First-principles data

alpha-PbF2 (space group Pnma), gap: HSE06, wavelength: 589, thickness: 500 | an independent-particle absorption spectrum with spin-orbit coupling (PBE, with HSE06's shift) | SOC-corrected Abbe value: 29.9